Calculated properties

Sr2Bi2O2Se3 [C2/m]; HSE06 hybrid DFT; smallest first-neighbour distance of strontium 2.472 Å; d_max from Sr to its first coordination shell 2.493 Å
Sr2UCu2S5 [C2/m]; GGA-PBEsol; smallest first-neighbour distance of strontium 2.923 Å; d_max from Sr to its first coordination shell 3.548 Å